First-principles data

With DFT (PBEsol), we obtain for a (110) film of IrPtGe4 (about 8 Å thick, with Pd for the outermost Ir) a work function φ of 4.78 eV. With DFT (r2SCAN), we obtain for the (110) surface of Ti<sub>6</sub>C<sub>3</sub>N<sub>2</sub> [C2/m] (t<sub>film</sub> = 13.0 Å) a mean nearest-neighbor separation of 2.023 Å, a vertical distance between the film's topmost and bottommost nuclei of 12.04 Å and a min. internuclear distance of 1.906 Å. With r2SCAN+rVV10, we obtain for intermetallic CaNi<sub>4</sub>Sn<sub>6</sub> [I-42m] an enthalpy of formation of -0.26 eV atom⁻¹. Calculations on a Sn-for-Si substitution in Cu<sub>2</sub>HgSiSe<sub>4</sub> [Pmn2<sub>1</sub>] (substituted fraction x = 1/4) with PET-OMat-S (machine-learned potential) yield a substitution energy E<sub>sub</sub> of 0.23 eV. Calculations on the (110) surface of intermetallic Mn<sub>3</sub>Fe<sub>4</sub> [C2/m] (t<sub>film</sub> = 11.4 Å) with hybrid DFT (HSE06) yield a net magnetization of 2.99 μ_B/atom. With TM, we obtain for a neutral Pt vacancy (next to 11 Pt and 1 Te) in Pt<sub>8</sub>Te (platinum telluride) [I4/mmm] (supercell of 27 atoms, under platinum-rich conditions) (remark: doubtful: it includes the strain energy of another functional's geometry) a ΔE<sub>f</sub> of 1.29 eV. Calculations on SnGe2SiSeS7 [P1] with DFT (r2SCAN) yield a volume per atom of 25.4 Å^3/atom. Calculations on Ga<sub>12</sub>Sn<sub>3</sub>Sb<sub>6</sub>Te<sub>2</sub>S [Fmm2] with hybrid DFT (HSE06) yield a volume per atom of 28.7 Å^3/atom. Calculations on an isolated sheet of GeBiSbTe4 with DFT (PBEsol) yield a calculated largest gap near E<sub>F</sub> of 0.802 eV and a calculated energy of the lowest unoccupied state relative to the highest occupied state of 0.802 eV. Calculations on an Al-for-Sn substitution (next to 3 S and 3 Se) in Pb<sub>3</sub>Sn<sub>3</sub>S<sub>4</sub>Se<sub>2</sub> [P-1] (substituted fraction x = 1/9) with DFT (r2SCAN) (remark: doubtful: the cells may differ in a second way, such as a distortion that only some of them made, so their differences needn't come from the stated change) yield a substitution energy E<sub>sub</sub> of -0.55 eV. With r2SCAN+D3(BJ), we obtain for an As-for-Cu substitution in Cu3Au-type PdCu<sub>3</sub> (3.7% As-doped) a density of states within about 0.4 eV of the Fermi energy of 0.298 states/eV per atom. With PET-MAD-S 1.6 (machine-learned potential), we obtain for a neutral Ti vacancy (site 2 of 2) in Ti<sub>5</sub>TaSb<sub>2</sub> (titanium tantalum antimonide) [P-4m2] (32-atom supercell, referenced to the pure elements) a ΔE<sub>f</sub> of 1.88 eV.